Simulation summary

When WAu (space group Pm-3m) is calculated with SevenNet-l3i5 (machine-learned potential) (remark: without LO-TO splitting), the top zone-centre optical mode is 133 cm-1.
When Cs2PbSnI6 (space group P4/mmm, #123) is calculated with r²SCAN (remark: doubtful: it includes the strain energy of another functional's geometry), the formation energy is -1.25 eV/atom.
We ran r²SCAN on a 2D form of VSSe (in-plane ε_xx = ε_yy = +1%) and found that its maximum local spin moment is 1.064 μ_B.
We ran GGA-PBEsol on RuWO5 (space group I4mm) (at 6 GPa) and found that its magnetic moment per atom is 0.09 μ_B/atom.
We ran DFT-LDA on α-TiO (+1% isotropic strain within the (001) plane) (remark: doubtful) and found that its electronic density of states near the Fermi level (within about 0.2 eV) is 0.417 states/eV per atom.
We ran GGA-PBEsol on Ba2ZrSnO6 (space group Fm-3m, #225) and found that its cell volume per atom is 14.4 Å^3/atom.
We ran GGA-PBE on AgCuSnBi (space group Pmm2, #25) and found that its lowest optical phonon frequency at Γ (imaginary shown as negative) is 29.66 cm-1.
We ran PBEsol+D3(BJ) on InGaO3 (space group R-3) and found that its theoretical bandgap energy is 1.75 eV. Experimentally, InGaO3 (β-Ga2O3 type, C2/m) has a band gap of 3.3 eV (approximate).
When a 2D form of HfTi3Se6S2 (in the HfSn3Se6S2 lattice) is calculated with DFT-LDA, the theoretical bandgap energy is 0.19 eV.
We ran r²SCAN on HfZrN2 (space group P4/mmm) (remark: without LO-TO splitting) and found that its top zone-centre optical mode is 521 cm-1.
We ran Stillinger-Weber (force field) on ordered Cd0.8Hg0.2S (space group P63mc, #186) and found that its cell volume per atom is 24.9 Å^3/atom.
We ran r²SCAN on MgCoNi2C (space group P4/mmm, #123) and found that its cell volume per atom is 10.7 Å^3/atom.
When CuCdZn4O6 (space group Cm, #8) is calculated with SevenNet-l3i5 (machine-learned potential), the compression modulus is 115 GPa.
When a 2D form of SnSSe is calculated with HSE, the theoretical bandgap energy is 1.76 eV.
We ran GGA-PBEsol on RuNiGe (space group P63/mmc, #194) and found that its mass density is 10.09 g cm⁻³, its mean nearest-neighbour distance is 2.451 angstrom, its lattice parameter along the a axis is 4.179 angstrom, its cell length c is 5.057 angstrom and its mean distance between the ruthenium site and the 11 closest atoms is 2.604 angstrom.
We ran GGA-PBE on GaY2BBi4 (space group P3m1, #156) and found that its formation energy is 0.20 eV/atom.
We ran BLYP on AlB2-type WB2 and found that its electronic density of states near the Fermi level (within about 0.2 eV) is 0.548 states/eV per atom.
We ran PBE+D3(BJ) on Ge2CO2 (space group I-4m2, #119) and found that its lattice parameter along the a axis is 3.131 angstrom, its cell length c is 12.40 angstrom, its mass density is 5.169 g cm⁻³, its mean nearest-neighbour distance is 1.846 angstrom, its d_min(O–first shell) is 1.823 angstrom and its maximum first-shell bond length around oxygen is 1.823 angstrom.
When LiPtInGa (space group F-43m, #216) is calculated with PET-OMAD-S (machine-learned potential), the formation energy is -0.54 eV/atom.
We ran revPBE on ordered Cd0.5Zn0.5O (space group P3m1, #156) and found that its formation energy is -1.24 eV/atom.
We ran PW91 on Hf3Co2Si3 (space group Cmcm, #63) (+1% isotropic strain within the (001) plane) and found that its electronic density of states near the Fermi level (within about 0.4 eV) is 0.717 states/eV per atom.
We ran DFT-LDA on TiTaCN (space group R3m, #160) and found that its cell volume per atom is 10.0 Å^3/atom.
When Cd2HgZn3S6 (space group P3m1, #156) is calculated with MACE-MPA-0+D3(BJ) (machine-learned potential), the elastic stiffness c44 is 12.96 GPa.
When Sr2ZrNbO6 (space group P4/mmm, #123) is calculated with WC (remark: doubtful: it includes the strain energy of another functional's geometry), the formation energy is -3.25 eV/atom.